Calculated properties

[r²SCAN] V_O + F near the interface of a-Al2O3 on bixbyite In2O3(001), 1.2 Å into the a-Al2O3 from interface 1 (remark: one site in one model; shallow levels aren't counted): most stable charge state from the valence-band maximum to the conduction-band minimum of bixbyite In2O3 = 1 e